Within PET-MAD-S 1.6 (machine-learned potential), ordered YTe0.5S0.5 (space group R-3m) is found to have a bulk modulus of 71 GPa.
Within DFT-PBEsol, PNO (space group Cc) is found to have a bulk modulus of 50 GPa. In the lab, PNO (cristobalite-type, I-42d) shows a bulk modulus of 80 GPa (298 K, rough Birch-Murnaghan fit to all P-V data, including above the 12-20 GPa transition, synchrotron X-ray diffraction compression).
Within PET-OMAD-S (machine-learned potential), Sr2PtAuGa12 (space group I4/mmm) is found to have a bulk modulus of 67 GPa.
Within DFT (LDA), CsCl-type ZrRh is found to have a bulk modulus of 192 GPa.
MgFeRh4Al2 (space group P4/mmm) was studied in hybrid DFT (HSE06), where its bulk modulus equals 193 GPa.
Within hybrid DFT (HSE06), TaNbInC (space group P-3m1) is found to have a bulk modulus of 184 GPa.
Within MACE-MPA-0 (machine-learned potential), NbInF3 (space group Pm-3m) is found to have a bulk modulus of 57 GPa.
Within rVV10, CrIrTe (space group Cmcm) is found to have a bulk modulus of 56 GPa.
Within DFT (r2SCAN), Ir2Pb5 (space group C2/c) is found to have a bulk modulus of 81 GPa.
Within DFT-PBEsol, W3TiC2Ge2 (space group P3m1) (keeping the Nb3TiC2Ge2 lattice) is found to have a bulk modulus of 167 GPa.
Within DFT-PBEsol, TiBi2FeO6 (space group R3) is found to have a bulk modulus of 107 GPa.
Within DFT-PBEsol, Nb3Ru4In (space group R-3m) is found to have a bulk modulus of 234 GPa.
Within DFT-PBEsol, Mg2AgGaSeS3 (space group Cm) is found to have a bulk modulus of 61 GPa.
Co2Pd3Ni4 (space group C2/m) was studied in EAM (force field), where its bulk modulus equals 158 GPa.
Within MACE-MPA-0 (machine-learned potential), Mn2GeSe4 (space group I-42m) is found to have a bulk modulus of 22 GPa.
Within DFT (r2SCAN), Hf2VPt (space group P4/mmm) is found to have a bulk modulus of 167 GPa.